Computed values

Formula, Space group, System, Method, Remark, Highest zone-center phonon [cm⁻¹]
MoTiW2Se8, Pmm2, sheared by +1.5% between the [010] and [100] axes, r2SCAN+rVV10, without LO-TO splitting, 333
MgBaS2O8, R-3, biaxially strained by +1.2% in the (10-10) plane, DFT (PBEsol), without LO-TO splitting, 1138